Calculated properties

With GGA-PBEsol, we obtain for a (001)-oriented NbZr₃N₃ surface [Cmcm] (film thickness 4.6 Å) a specific surface energy of 1.8 J m-2.
With r²SCAN, we obtain for InGa2Al3Sb6 [R3] an E_f of -0.2 eV per atom.